tetragonal Ag<sub>3</sub>PS<sub>4</sub> in I-42m, #121 / HSE (remark: doubtful) / directional harmonic mean hole mass ⟨1/m<sub>h</sub>*⟩⁻¹: 0.754 mₑ
HfTaSi2C4 in P3m1 / HSE / elastic stiffness coefficient c<sub>33</sub>: 389.9 GPa / elastic stiffness coefficient c<sub>44</sub>: 29.83 GPa / ν (Hill average): 0.350 / polycrystalline longitudinal elastic wave velocity v<sub>l</sub>: 6.119 km s⁻¹ / aggregate shear-wave velocity V<sub>S</sub>: 2.941 km s⁻¹ / Debye temperature from elastic wave velocities: 422.7 K
orthorhombic CN in Pnnm, #58, -0.5% uniaxial deformation along [010] / HSE / calculated smallest direct gap: 6.123 eV / strain energy per atom: 0.241 meV/atom / tension-positive uniaxial stress: -2.555 GPa
tetragonal AgIn<sub>3</sub>As<sub>2</sub>S<sub>2</sub> in P-4m2, #115, pressure: 3 GPa / r²SCAN / calculated band gap E<sub>g</sub>: 0.3 eV
tetragonal ZrCuAg in I4mm, #107, in the ZrPdAg lattice / r2SCAN+SOC / calculated band gap E<sub>g</sub>: 0.0 eV
YAgS2 in C2 / PBEsol on HSE06 bands+SOC / orientation-averaged electron mobility at 300 K: 54.17 cm²/(V s) / μ<sub>h</sub> (300 K, directional average): 47.62 cm²/(V s)
tetragonal Ni<sub>3</sub>Ga in I4/mmm, #139 / SG4 / atomic volume: 11 Å^3/atom
AuAs in P-3m1 / rMS-RPBEl / formation energy per atom: 0.0 eV/atom